Calculated properties

Within r²SCAN, Pd5YCaSi2 (space group P4/mmm, no. 123) (remark: metallic, and in good metals electrons carry most of the heat) is found to have a Pugh's ductility index (B/G) of 2.64, a longitudinal wave velocity of 4.84 km s⁻¹, a shear sound velocity of 2.43 km s⁻¹, an average sound velocity of 2.72 km s⁻¹, a θ_D of 315 K and a minimum lattice thermal conductivity of 0.81 W/(m·K).
Within r²SCAN, CoMg2La2 (space group P4/mmm, no. 123) is found to have a number of 5d electrons per lanthanum atom in filled states of 2.6, a band center ε_5d − E_F of occupied La states of -1.78 eV, a number of 4f electrons per lanthanum atom in filled states of 0.2, a band center ε_4f − E_F of occupied La states of -1.31 eV, a number of 3d electrons per cobalt atom in filled states of 8.0 and a band center ε_3d − E_F of occupied Co states of -1.91 eV.